Calculated properties

HfZr4C4 (I4/m) by HSE06 -> density of states within about 0.4 eV of the Fermi level 0.224 states/eV per atom
Mg12Ag2AlGa (Cmmm) by r²SCAN -> density of states within about 0.4 eV of the Fermi level 0.351 states/eV per atom
Cs2RbScF6 (Fm-3m) by LDA -> volume 19 Å³/atom
Mg3Pd12Al (P4/mmm), point defect V_Pd (q = 0) (site 4 of 5), 32-atom cell, from the pure elements by r²SCAN -> formation energy 1.2 eV
VPO5 (oxovanadium(V) phosphate) (P4/nmm), isolated sheet, 1 layer by HISS -> ionization energy 9.5 eV
NbMnCoGa (F-43m) by PBEsol -> elastic constant C44 114.5 GPa, Poisson's ratio (Hill average) 0.297, longitudinal speed of sound in a polycrystal 6.366 km/s, transverse speed of sound in a polycrystal 3.422 km/s, elastic Debye temperature 488.1 K
Hf2MoPt (Fm-3m), point defect Ag_Pt, 1 in 8 by vdW-DF3-opt1 -> density of states within about 0.4 eV of the Fermi level 0.470 states/eV per atom
BaCuGa2 (Cmcm), (001) surface, 7.1 Å film by r²SCAN -> mean distance to the nearest neighbour 2.638 Å, distance between the film's outermost nuclei 5.680 Å, shortest distance between two atoms 2.390 Å
Ti8Nb (I4/mmm), (001) surface, 8.0 Å film by vdW-DF2 -> work function 4.3 eV
Sc2Al3InTe8 (C2/m) by BLYP -> density of states within about 0.4 eV of the Fermi level 0.392 states/eV per atom
FeGa3 (iron trigallide) (P42/mnm), point defect Ir_Fe, 1 in 8 by BEEF-vdW -> net spin moment of the cell 0.919 μB, largest spin moment on one atom 0.342 μB
Ta2Te2Se (C2/m), sheet, 1 layer by rVV10 -> formation energy -0.3 eV/atom
avogadrite (potassium borofluoride), (100) surface, 13.0 Å film by vdW-DF3-opt2 (remark: doubtful: it includes the strain energy of another functional's geometry) -> surface energy 0.3 J/m2
Y3PSb2 (I4/mmm), (100) surface, 8.4 Å film by HSE06 (remark: doubtful: it includes the strain energy of another functional's geometry) -> surface energy 1.1 J/m2
In8MgSe7 (Cm), close pair by r2SCAN+rVV10 (remark: doubtful) -> interaction energy of the pair (negative for attraction) -1.272 eV
Bi2WO6 (P42/mnm) by r²SCAN -> lattice constant a 5.035 Å, lattice constant c 10.35 Å
PdTe2 (palladium ditelluride) (Pnma), point defect C_i (q = 0), 24-atom cell by r²SCAN -> density of states within about 0.4 eV of the Fermi level 0.411 states/eV per atom
Mg4Ir2GeSi (P-6m2), (11-20) surface, 4.2 Å film by HSE06 -> density of states within about 0.2 eV of the Fermi level 0.600 states/eV per atom
Mg9In2Sn (P4/mmm), point defect V_Mg (q = 0) (site 4 of 4), 24-atom cell by GAM -> density of states within about 0.4 eV of the Fermi level 0.423 states/eV per atom
Sc2Au2Zn3, (100)-oriented slab, about 9 Å thick (on the ordered crystal's own axes), with Ag for the outermost Au by PBEsol -> mean distance to the nearest neighbour 2.573 Å, height between the outermost atoms 6.859 Å, distance from a replaced site to the nearest atom of the rest of the film 2.569 Å
Hf2SnS5Se (Cm) by PET-MAD-S 1.6+D3(BJ) (machine-learned potential) -> shear modulus (Hill average) 21.42 GPa, Young's modulus (Hill average) 53.24 GPa, highest zone-centre vibration of the computed cell 332.1 cm⁻¹, energy of mixing from Hf3S5Se and Sn3S5Se in the Cm structure 9.056 meV/atom, Poisson's ratio (Hill average) 0.242
Zr4TaN4 (I4/m), (001) surface, 4.6 Å film by optPBE-vdW (remark: doubtful: it includes the strain energy of another functional's geometry) -> surface energy 1.7 J/m2
AgInTeSe (Pc) by HSE06 -> theoretical band gap 1.1 eV
Ge3Si7C2 (P3m1) by GFN1-xTB (tight binding) -> density of states within about 0.4 eV of the Fermi level 0.146 states/eV per atom